Task: estimate the HSE result for monoclinic Ba$_{2}$SnWO$_{6}$ (P2$_{1}$/c).
Answer: computed bandgap 2.63 eV

Q: What does r2SCAN+rVV10 give for triclinic CuInMo$_{3}$I$_{8}$ (P$\bar{1}$)?
A: The bulk elastic modulus is 17 GPa.

Task: estimate the RPBE result for the Heusler Ni$_{2}$TiAl (110) surface.
Answer: DFT-RPBE adsorption energy E$_{ads}$ of H -0.60 eV, DFT-RPBE adsorption energy E$_{ads}$ of N -1.56 eV and DFT-RPBE ΔΔE_ads(H − N) 0.95 eV

Q: What does r²SCAN give for U2AlC (P63/mmc)?
A: The D$_{calc}$ is 12.11 g/cm3, the decomposition energy (negative if stable) is 205 meV/atom, the cohesive energy (E$_{coh}$) is 5.60 eV atom⁻¹ and the DOS(E$_{F}$) is 0.83 per eV per atom.

Q: What does r2SCAN+U give for the trigonal Ca$_{7}$BeMn$_{8}$Te$_{8}$O$_{48}$ (01$\bar{1}$1) surface (P3)?
A: The surface energy γ is 1.07 J m-2.

Task: estimate the rev-vdW-DF2 result for triclinic Co$_{2}$ZnGa$_{4}$Ge (P$\bar{1}$).
Answer: formation energy from the elements -0.20 eV atom⁻¹

Task: estimate the r²SCAN result for tetragonal Zn$_{2}$SnGeAs$_{4}$ (I$\bar{4}$).
Answer: formation energy from the elements -0.24 eV atom⁻¹

Task: estimate the GGA-PBEsol result for cubic LiPt$_{2}$Be (Fm$\bar{3}$m).
Answer: formation energy from the elements -0.68 eV atom⁻¹

Task: estimate the r²SCAN result for tetragonal LaTa$_{2}$Ru$_{3}$ (P4/mmm).
Answer: modulus of rigidity (G) 74 GPa and elastic modulus (E) 194 GPa

Q: What does r²SCAN give for the orthorhombic Pd$_{5}$Cu$_{2}$Ga (041) surface (Pbam)?
A: The vacuum work function is 4.91 eV.

Q: What does r²SCAN give for the (211) surface of Pt8Zn (I4/mmm)?
A: The vacuum work function is 5.14 eV.

Task: estimate the r2SCAN+rVV10 result for orthorhombic GeOsS (P2$_{1}$2$_{1}$2$_{1}$).
Answer: mean atomic volume 15.9 Å³ per atom

Q: What does PET-MAD, on structures that it relaxed and DFT didn't give for the triclinic In$_{27}$Bi$_{25}$O (001) surface (P1) (remark: on the InBi11 side of (001), with the saddle 0.23 eV below the gas)?
A: The dissociative adsorption barrier of gas-phase H$_{2}$O (MLIP, on MLIP-relaxed structures) is 0.00 eV.

Q: What does r2SCAN-L give for trigonal Mg$_{2}$Mo$_{2}$C (P$\bar{3}$m1)?
A: The magnetic moment per atom is 0.00 μB/atom.

Q: What does r2SCAN+U give for hexagonal CsRb$_{3}$V$_{4}$F$_{12}$ (P6$_{3}$/mmc)?
A: The largest local moment is 2.23 μB, the magnetisation μ$_{0M}$ is 0.00 T and the energy change from FM to the most stable non-FM ordering is -104 meV per magnetic atom.

Q: What does r2SCAN+rVV10 give for the tetragonal Mg$_{8}$TcCd$_{8}$Sn$_{15}$As$_{32}$ (100) surface (P$\bar{4}$)?
A: The surface energy γ is 0.82 J m-2.